{"compound": "Mg1 Ni1 O7 P2", "space_group": "#5", "system": "N-for-O substitution (NO) (site 1 of 4), 1/21 substitution", "method": "WC", "remark": "doubtful: it includes the strain energy of another functional's geometry", "energy of substitution [eV]": 3.80}
{"compound": "orthorhombic CaVO3", "space_group": "Pnma", "system": "Na substituting for Ca, 1 in 8", "method": "PBEsol", "remark": "doubtful", "energy of substitution [eV]": 2.40}
{"compound": "Cd2Zn2Se3Te", "space_group": "Cm", "system": "Br substituting for Se (site 1 of 6), 1 in 12", "method": "HSE06", "remark": "doubtful: it includes the strain energy of another functional's geometry", "energy of substitution [eV]": 1.28}
{"compound": "scheelite-type CaMoO4", "space_group": "I41/a", "system": "V substituting for Mo, 1 in 8", "method": "r²SCAN+D3(BJ)-ATM", "energy of substitution [eV]": 1.38}
{"compound": "ramsdellite-type titania", "system": "Lu-for-Ti substitution (LuTi), 1/8 substitution", "method": "PET-OMat-S (machine-learned potential)", "energy of substitution [eV]": 0.63}
{"compound": "Au5 La1", "space_group": "#191", "system": "Ta-for-La substitution (TaLa), 1/6 substitution", "method": "PBEsol", "energy of substitution [eV]": 4.65}
{"compound": "F6 In1 Mo1", "space_group": "#148", "system": "W-for-Mo substitution (WMo), 1/4 substitution", "method": "vdW-DF-C09", "remark": "doubtful: it includes the strain energy of another functional's geometry", "energy of substitution [eV]": 1.27}
{"compound": "Al2 In4 N3 P3", "space_group": "#8", "system": "Se-for-P substitution (SeP) (next to 2 Al and 2 In), 1/9 substitution", "method": "PBEsol", "energy of substitution [eV]": -0.70}
{"compound": "Al1 Co2 Ni1", "space_group": "#123", "system": "Cd-for-Al substitution (CdAl), 1/8 substitution", "method": "r2SCAN", "energy of substitution [eV]": 2.33}
{"compound": "C5 Si1 Ta4 Zr2", "space_group": "#6", "system": "Nb-for-Ta substitution (NbTa) (6-fold site), 1/8 substitution", "method": "optB86b-vdW", "remark": "doubtful: it includes the strain energy of another functional's geometry", "energy of substitution [eV]": 0.17}
{"compound": "Al1 Ga2 In1 Sb4", "space_group": "#111", "system": "Ni-for-Ga substitution (NiGa), 1/8 substitution", "method": "LDA", "remark": "doubtful: it includes the strain energy of another functional's geometry", "energy of substitution [eV]": 1.58}
{"compound": "Au4Cu", "space_group": "I4/mmm", "system": "Pt substituting for Au (next to 8 Au and 4 Cu), 1 in 20", "method": "r2SCAN", "energy of substitution [eV]": -0.16}
{"compound": "Cs3 Cu2 P2 Rb1", "space_group": "#6", "system": "As-for-P substitution (AsP) (10-fold site), 1/8 substitution", "method": "r2SCAN", "energy of substitution [eV]": -0.11}
{"compound": "C2 Cs1 O2", "space_group": "#12", "system": "B-for-C substitution (BC), 1/16 substitution", "method": "MACE-MPA-0 (machine-learned potential)", "energy of substitution [eV]": -0.88}
{"compound": "Cu2CdGeTe4", "space_group": "I-42m", "system": "In substituting for Cd, 1 in 5", "method": "r²SCAN+SOC", "remark": "doubtful: it includes the strain energy of another functional's geometry", "energy of substitution [eV]": 0.32}
{"compound": "Mo1 Te8 Ti1 W2", "space_group": "#1", "system": "Bi-for-Mo substitution (BiMo), 1/4 substitution", "method": "rVV10", "energy of substitution [eV]": 1.39}